Compound  Space group  Case  Functional  Remark  Equilibrium activation energy Q for diffusion via P vacancies in the Mo-rich limit, measured from its lowest-energy site [eV]  Equilibrium E_a for P-vacancy-assisted diffusion from the ground-state site, P-rich [eV]
MoP  P-6m2  dissolved Zn, rich limits set by the pure elements or spontaneous vacancies, ignoring other compounds  r2SCAN  this method missed its lab check  3.75  5.98